Task: estimate the r²SCAN result for Ca3Fe2O12Re2 (P1).
Answer: bulk modulus B0 154 GPa

Task: estimate the r²SCAN result for GeMgMn (P4/nmm).
Answer: bulk modulus B0 68 GPa

Task: estimate the r²SCAN+rVV10 result for Ba3CdGa (Cmcm).
Answer: bulk modulus B0 17 GPa

Q: What does r²SCAN+rVV10 give for Pd2S3 (Cmcm)?
A: The bulk modulus B0 is 38 GPa.

Task: estimate the r²SCAN+rVV10 result for PbNbSe2 (P63/mmc).
Answer: bulk modulus B0 67 GPa

Q: What does r²SCAN+U give for Al2O6W (P-31m)?
A: The bulk modulus B0 is 271 GPa.

Q: What does r²SCAN give for B16Co15Ge (Cm)?
A: The bulk modulus B0 is 306 GPa.

Q: What does r²SCAN give for GaTi63 (Fmm2)?
A: The bulk modulus B0 is 118 GPa.

Task: estimate the r²SCAN+rVV10 result for B2MgO6Sr2 (C2/m).
Answer: bulk modulus B0 114 GPa

Q: What does r²SCAN give for ordered V3As0.2P12.8 (C2)?
A: The bulk modulus B0 is 78 GPa.

Task: estimate the r²SCAN+rVV10 result for ScCo3C (Pm-3m).
Answer: bulk modulus B0 182 GPa

Task: estimate the r²SCAN result for ordered Hf0.5Zr0.5O2 (P21/c).
Answer: bulk modulus B0 220 GPa

Task: estimate the r²SCAN result for Cu8Li3 (P-1).
Answer: bulk modulus B0 96 GPa

Q: What does r²SCAN give for SeTe5Y6 (C2/m)?
A: The bulk modulus B0 is 62 GPa.

Task: estimate the r²SCAN result for Mn5Co6Ga (Cmmm).
Answer: bulk modulus B0 202 GPa

Q: What does r²SCAN give for Ge4Y5 (Cmce)?
A: The bulk modulus B0 is 75 GPa.

Task: estimate the r²SCAN+rVV10 result for In2ZrSe3 (P21/m).
Answer: bulk modulus B0 24 GPa

Task: estimate the r²SCAN+rVV10 result for La2O4Zn (Cmce).
Answer: bulk modulus B0 141 GPa

Q: What does r²SCAN give for Ba3FeNb2O9 (P-3m1)?
A: The bulk modulus B0 is 144 GPa.

Task: estimate the r²SCAN result for CdGaPS (R3m).
Answer: bulk modulus B0 70 GPa

Q: What does r²SCAN give for CaFe4O6 (Cmcm)?
A: The bulk modulus B0 is 180 GPa.

Q: What does r²SCAN give for monoclinic Dy2O3?
A: The bulk modulus B0 is 161 GPa.
Experimentally, Dy2O3 (Ia-3) has a bulk modulus of 150 GPa (293 K).

Task: estimate the r²SCAN result for ordered Hf0.5Zr0.5Os (Fm-3m).
Answer: bulk modulus B0 228 GPa

Q: What does r²SCAN give for Cl4CuNa3 (Pmn21)?
A: The bulk modulus B0 is 23 GPa.